First-principles data

[DFT (r2SCAN)] extra W atom in OSG (SiCOH) with a methyl group on every Si, net charge 0, mean of per-cell minimum-energy sites (remark: this method missed its lab check; the glass is a bond-switching model): dNN of W = 1.66 angstrom
[DFT (PBEsol)] Ta (Im-3m), W on Ta's site at the 1/2⟨111⟩ 71° mixed dislocation, Burgers vector 1/2⟨111⟩, line along ⟨111⟩, glide plane (110), one defect per 8.5 Å of line: nearest-neighbor distance of W in the bulk = 2.80 angstrom, Löwdin atomic charge on W (bulk) = 0.12 e
[DFT (r2SCAN)] silicon (Si) (Fd-3m), interstitial W at the Frank partial of vacancy type, Burgers vector 1/3⟨111⟩, line along ⟨110⟩, fault plane (111), core structure: 5/7 ring, with every atom fourfold, one defect per 15.4 Å of line: shortest interatomic distance from W in the bulk crystal (charge state 0) = 2.44 angstrom, Löwdin charge of W in the bulk, charge state 0 = 0.04 e, V_rel in bulk (charge state 0) = 2.5 Å³